[r2SCAN+rVV10] olivine-type Li2ZnI4, neutral Zn-site vacancy (V(Zn)), Zn-rich growth conditions: E_form = 3.45 eV
[r2SCAN meta-GGA] Nb3SiN (No. 63), neutral N-site vacancy (V(N)), N-rich growth conditions: E_form = 2.39 eV
[r2SCAN meta-GGA] intermetallic BaMg2Au3 (No. 63), neutral Mg-site vacancy (V(Mg)), Mg-rich growth conditions: E_form = 1.52 eV
[HSE06 hybrid DFT] cadmium zinc sulfide CdZn3S4 (No. 215), neutral S-site vacancy (V(S)), S-rich growth conditions: E_form = 3.49 eV
[r2SCAN+rVV10] Pt3Se4 (R-3m), neutral Se vacancy, Se-rich: E_form = 2.08 eV
[r2SCAN meta-GGA] Zn2SiSe4 (No. 121), neutral Se-site vacancy (V(Se)), Se-rich growth conditions: E_form = 2.82 eV
[r2SCAN+rVV10] thallium neodymium sulfide TlNdS2 (No. 166), neutral S-site vacancy (V(S)), S-rich growth conditions: E_form = 4.40 eV
[r2SCAN meta-GGA] Zr9O2N4 (No. 165), neutral N-site vacancy (V(N)), N-rich growth conditions: E_form = 3.78 eV